Simulation summary

With RPBE, we obtain for interstitial H at the (211) twin boundary in θ-CuAl2 (1.36 solute atoms per nm²) (remark: not checked against measurements; may include another fault beside the boundary) a minimum E_seg with respect to an equivalent bulk CuAl₂ site (negative if bound) of -0.05 eV.